Calculated properties

HSE06//r2SCAN+rVV10 gives the reaction O(surface) + Cl2(g) → 2 Cl(surface) + 1/2 O2(g) on initially bare α-Al2O3(0001) with 0.7 × 10¹⁴ O atoms/cm² each replaced by 2 Cl (simulation cell with a 1.37 nm² cross-section parallel to the surface) (remark: not checked against measurements) a coverage-averaged reaction energy, 0 → this coverage of -1.01 eV.
RPBE//r2SCAN+rVV10 gives the reaction 1/2 H2(g) → H(surface) on initially bare Si(100), with buckled dimers (p(2×2)), after adsorbing 8.5 H per nm² (1.18 nm² cell) (remark: r2SCAN+rVV10 missed its lab check on metals; a rebuilt layer, which a real surface needn't reach) a coverage-averaged reaction energy, 0 → this coverage of -0.69 eV and a mean energy change of the reaction on going from 6.8 nm⁻² to this coverage of 0.04 eV.
rev-vdW-DF2//r2SCAN+rVV10 predicts that the reaction 1/2 Br2(g) → Br(surface) on Br-covered Al(111) at a coverage of 10.9 Br atoms/nm², starting from the clean surface (simulation cell with a 0.83 nm² cross-section parallel to the surface) (remark: r2SCAN+rVV10 missed its lab check; a rebuilt layer, which a real surface needn't reach) has a coverage-averaged reaction energy, 0 → this coverage of -1.79 eV and a mean energy change of the reaction on going from 7.3 nm⁻² to this coverage of -1.81 eV.
r2SCAN+rVV10 gives the reaction O(g) → O(surface) on Cl-passivated Si0.5Ge0.5(100)-2×1 (1 Cl/dimer atom) at an added O coverage of 3.3 atoms nm⁻² (simulation cell with a 1.23 nm² cross-section parallel to the surface) (remark: this method missed its lab check on metals; a rebuilt layer, which a real surface needn't reach; one random arrangement of the alloy) a coverage-averaged reaction energy, 0 → this coverage of -6.68 eV.
RPBE//r2SCAN+rVV10 predicts that the reaction 1/2 H2(g) → H(surface) on H-covered Cu(100) at a coverage of 15.8 H atoms/nm², starting from the clean surface (simulation cell with a 1.01 nm² cross-section parallel to the surface) (remark: r2SCAN+rVV10 missed its lab check; a rebuilt layer, which a real surface needn't reach) has a coverage-averaged reaction energy, 0 → this coverage of 0.06 eV and a mean energy change of the reaction on going from 11.8 nm⁻² to this coverage of 0.33 eV.
RPA@PBEsol//r2SCAN+rVV10 predicts that the reaction OH(surface) + HBr(g) → Br(surface) + H2O(g) on rearranged configuration of the OH-covered amorphous InGaZnO4 surface after exchange of 3.4 OH groups per nm² for Br (simulation cell with a 1.16 nm² cross-section parallel to the surface) (remark: not checked against measurements; a rebuilt layer, which a real surface needn't reach; one patch of a glass that a learned potential made) has a coverage-averaged reaction energy, 0 → this coverage of -0.78 eV.
r2SCAN+rVV10 predicts that the reaction H(g) → H(surface) on H-covered Pt(111) at a coverage of 15.0 H atoms/nm², starting from the clean surface (simulation cell with a 0.80 nm² cross-section parallel to the surface) (remark: this method missed its lab check; a rebuilt layer, which a real surface needn't reach; r2SCAN+rVV10's magnetism here may be an artefact) has a coverage-averaged reaction energy, 0 → this coverage of -2.81 eV.
RPBE//r2SCAN+rVV10 gives the reaction Cl(g) → Cl(surface) on half-monolayer (2×1)-O structure on Mo(110), with O in threefold-coordinated hollows, after adsorbing Cl at an areal density of 14.3 × 10¹⁴ cm⁻² (simulation cell with a 1.12 nm² cross-section parallel to the surface) (remark: r2SCAN+rVV10 missed its lab check; a rebuilt layer, which a real surface needn't reach) a coverage-averaged reaction energy, 0 → this coverage of -2.41 eV.
r2SCAN+rVV10 gives the reaction 1/2 Br2(g) → Br(surface) on Br-covered Ir(111) at a coverage of 1.3 Br atoms/nm², starting from the clean surface (simulation cell with a 0.76 nm² cross-section parallel to the surface) (remark: this method missed its lab check) a coverage-averaged reaction energy, 0 → this coverage of -2.11 eV.
(RPA+rSE)@PBEsol//r2SCAN+rVV10 predicts that the reaction HCl(g) → HCl(surface, split or whole) on initially bare GaN(10-10), after adsorbing 1.0 HCl per nm² (0.99 nm² cell) (remark: not checked against measurements) has a coverage-averaged reaction energy, 0 → this coverage of -2.94 eV.
rev-vdW-DF2//r2SCAN+rVV10 gives the reaction O(surface) + F2(g) → 2 F(surface) + 1/2 O2(g) on initially bare monoclinic ZrO2 (-111) surface after exchanging 6.8 O nm⁻² for 2 F apiece (simulation cell with a 1.33 nm² cross-section parallel to the surface) (remark: not checked against measurements) a coverage-averaged reaction energy, 0 → this coverage of -4.66 eV.
r2SCAN+rVV10 gives the reaction HF(g) → F(surface) + 1/2 H2(g) on initially bare Ge(100), with buckled dimers (p(2×2)), after adsorbing 9.4 F per nm² (1.28 nm² cell) (remark: this method missed its lab check on metals; a rebuilt layer, which a real surface needn't reach) a coverage-averaged reaction energy, 0 → this coverage of -0.85 eV.
HSE06//r2SCAN+rVV10 predicts that the reaction OH(surface) + HBr(g) → Br(surface) + H2O(g) on rearranged hydroxylated hexagonal La2O3(0001) surface with OH groups, after substitution of Br for 2.5 OH per nm² (simulation cell with a 1.20 nm² cross-section parallel to the surface) (remark: not checked against measurements; a rebuilt layer, which a real surface needn't reach) has a coverage-averaged reaction energy, 0 → this coverage of -1.20 eV and a mean energy change of the reaction on going from 0.8 nm⁻² to this coverage of -1.01 eV.
(RPA+rSE)@PBEsol//r2SCAN+rVV10 gives the reaction HF(g) → HF(surface, split or whole) on structurally rearranged fluorine-bearing amorphous SiO2 that has adsorbed 4.1 HF molecules per square nanometer (simulation cell with a 1.45 nm² cross-section parallel to the surface) (remark: not checked against measurements; a rebuilt layer, which a real surface needn't reach; one patch of a glass that a learned potential made) a coverage-averaged reaction energy, 0 → this coverage of -0.71 eV.
HSE06//r2SCAN+rVV10 predicts that the reaction HCl(g) → Cl(surface) + 1/2 H2(g) on Cl-covered GaAs(110) at a coverage of 1.5 Cl atoms/nm², starting from the clean surface (simulation cell with a 1.35 nm² cross-section parallel to the surface) (remark: r2SCAN+rVV10 missed its lab check on metals) has a coverage-averaged reaction energy, 0 → this coverage of -0.49 eV.
r2SCAN+rVV10 gives the reaction 1/2 H2(g) → H(surface) on H-covered InP(110) at a coverage of 5.4 H atoms/nm², starting from the clean surface (simulation cell with a 1.47 nm² cross-section parallel to the surface) (remark: this method missed its lab check on metals) a coverage-averaged reaction energy, 0 → this coverage of -0.21 eV and a mean energy change of the reaction on going from 4.1 nm⁻² to this coverage of -0.21 eV.
RPBE//r2SCAN+rVV10 gives the reaction N(surface) + 3/2 F2(g) → 3 F(surface) + 1/2 N2(g) on AlN(10-10), with one F on each top Al and one H on each top N, after replacing 2.2 N per nm² by 3 F each (simulation cell with a 0.93 nm² cross-section parallel to the surface) (remark: not checked against measurements; a rebuilt layer, which a real surface needn't reach) a coverage-averaged reaction energy, 0 → this coverage of -8.99 eV.
r2SCAN+rVV10 gives the reaction HBr(g) → Br(surface) + 1/2 H2(g) on initially bare Ag(100), after adsorbing 3.0 Br per nm² (1.33 nm² cell) (remark: this method missed its lab check) a coverage-averaged reaction energy, 0 → this coverage of -1.59 eV.
RPA@PBEsol//r2SCAN+rVV10 predicts that the reaction O(surface) + 2 HF(g) → 2 F(surface) + H2O(g) on rearranged form of bare β-Ga2O3(010), after replacing 10.2 O per nm² by 2 F each (1.37 nm² cell) (remark: not checked against measurements; a rebuilt layer, which a real surface needn't reach) has a coverage-averaged reaction energy, 0 → this coverage of -1.45 eV.
rev-vdW-DF2//r2SCAN+rVV10 predicts that the reaction O(surface) + 2 HBr(g) → 2 Br(surface) + H2O(g) on initially clean anatase TiO2(101) after substitution of 0.9 O atoms per nm², each by 2 Br (simulation cell with a 1.16 nm² cross-section parallel to the surface) (remark: not checked against measurements) has a coverage-averaged reaction energy, 0 → this coverage of -0.89 eV.
rev-vdW-DF2//r2SCAN+rVV10 predicts that the reaction O(surface) + H2S(g) → S(surface) + H2O(g) on initially bare wurtzite ZnO(10-10) after substitution of 3.0 O/nm² by S (simulation cell with a 1.34 nm² cross-section parallel to the surface) (remark: not checked against measurements) has a coverage-averaged reaction energy, 0 → this coverage of -1.14 eV and a mean energy change of the reaction on going from 1.5 nm⁻² to this coverage of -1.13 eV.
rev-vdW-DF2//r2SCAN+rVV10 predicts that the reaction 1/2 Cl2(g) → Cl(surface) on Cl-covered TiN(100) at a coverage of 16.8 Cl atoms/nm², starting from the clean surface (simulation cell with a 0.71 nm² cross-section parallel to the surface) (remark: not checked against measurements; a rebuilt layer, which a real surface needn't reach; the slab may be too thin) has a coverage-averaged reaction energy, 0 → this coverage of -1.53 eV and a mean energy change of the reaction on going from 11.2 nm⁻² to this coverage of -1.00 eV.
rev-vdW-DF2//r2SCAN+rVV10 predicts that the reaction NH2(surface) + 1/2 Br2(g) → Br(surface) + 1/2 N2(g) + H2(g) on amorphous Si3N4 with NH2 and NH (rearranged, 1.7 NH2/nm² replaced by Br) (simulation cell with a 1.16 nm² cross-section parallel to the surface) (remark: not checked against measurements; its edge-sharing tetrahedra may be unusually reactive; one patch of a glass that a learned potential made) has a coverage-averaged reaction energy, 0 → this coverage of -0.04 eV.
RPA@PBEsol//r2SCAN+rVV10 gives the reaction HF(g) → HF(surface, split or whole) on 4H-SiC(0001), with one H on each top Si atom, after adsorbing 2.0 HF per nm² (simulation cell with a 0.98 nm² cross-section parallel to the surface) (remark: r2SCAN+rVV10 missed its lab check on metals; a rebuilt layer, which a real surface needn't reach; on the hexagonally stacked one of this polytype's two terraces) a coverage-averaged reaction energy, 0 → this coverage of -0.78 eV.
rev-vdW-DF2//r2SCAN+rVV10 gives the reaction O(g) → O(surface) on O-covered Ru(0001) at a coverage of 1.3 O atoms/nm², starting from the clean surface (simulation cell with a 0.76 nm² cross-section parallel to the surface) (remark: r2SCAN+rVV10 missed its lab check) a coverage-averaged reaction energy, 0 → this coverage of -6.20 eV.
rev-vdW-DF2//r2SCAN+rVV10 gives the reaction Br(g) → Br(surface) on initially bare RuAl(110), after adsorbing 12.0 Br per nm² (1.00 nm² cell) (remark: r2SCAN+rVV10 missed its lab check; a rebuilt layer, which a real surface needn't reach; r2SCAN+rVV10's magnetism here may be an artefact) a coverage-averaged reaction energy, 0 → this coverage of -2.84 eV.
rev-vdW-DF2//r2SCAN+rVV10 gives the reaction S(g) → S(surface) on S-covered NiAl(110) at a coverage of 13.0 S atoms/nm², starting from the clean surface (simulation cell with a 0.92 nm² cross-section parallel to the surface) (remark: r2SCAN+rVV10 missed its lab check; a rebuilt layer, which a real surface needn't reach) a coverage-averaged reaction energy, 0 → this coverage of -4.35 eV.
HSE06//r2SCAN+rVV10 predicts that the reaction S(surface) + HF(g) + 1/2 H2(g) → F(surface) + H2S(g) on monolayer MoS2 with 1.4 S per nm² replaced by F (simulation cell with a 1.40 nm² cross-section parallel to the surface) (remark: not checked against measurements) has a coverage-averaged reaction energy, 0 → this coverage of 2.21 eV.
rev-vdW-DF2//r2SCAN+rVV10 gives the reaction O(surface) + 2 HF(g) → 2 F(surface) + H2O(g) on rearranged bare monoclinic HfO2(001) after replacement of 11.4 O/nm² with 2 F each (simulation cell with a 1.05 nm² cross-section parallel to the surface) (remark: not checked against measurements; a rebuilt layer, which a real surface needn't reach) a coverage-averaged reaction energy, 0 → this coverage of -1.71 eV and a mean energy change of the reaction on going from 8.5 nm⁻² to this coverage of -1.24 eV.
RPA@PBEsol//r2SCAN+rVV10 gives the reaction O(surface) + 2 HF(g) → 2 F(surface) + H2O(g) on initially bare α-MoO3(010) with 5.4 × 10¹⁴ O atoms/cm² each replaced by 2 F (simulation cell with a 1.29 nm² cross-section parallel to the surface) (remark: not checked against measurements; a rebuilt layer, which a real surface needn't reach; the slab may be too thin) a coverage-averaged reaction energy, 0 → this coverage of -0.10 eV.
RPBE//r2SCAN+rVV10 predicts that the reaction F(g) → F(surface) on F-covered W(110) at a coverage of 21.2 F atoms/nm², starting from the clean surface (simulation cell with a 0.85 nm² cross-section parallel to the surface) (remark: r2SCAN+rVV10 missed its lab check; a rebuilt layer, which a real surface needn't reach) has a coverage-averaged reaction energy, 0 → this coverage of -4.26 eV.
HSE06//r2SCAN+rVV10 gives the reaction HCl(g) → HCl(surface, split or whole) on hydroxylated bixbyite In2O3(111) (3.4 bridging OH/nm²) after adsorption of 2.3 HCl/nm² (simulation cell with a 1.78 nm² cross-section parallel to the surface) (remark: not checked against measurements; a rebuilt layer, which a real surface needn't reach) a coverage-averaged reaction energy, 0 → this coverage of -1.65 eV and a mean energy change of the reaction on going from 1.1 nm⁻² to this coverage of -1.41 eV.